{"compound": "Sc2S3", "space_group": "#70", "system": "I(S) defect (site 2 of 2), site fraction 1/24", "method": "r2SCAN meta-GGA", "unit cell dimension a [Å]": 7.474, "b-axis lattice constant [Å]": 10.40, "c lattice constant [Å]": 22.23, "average distance from the dopant site to its 4 nearest neighbors [Å]": 2.940, "volume change per atom [%]": 1.150}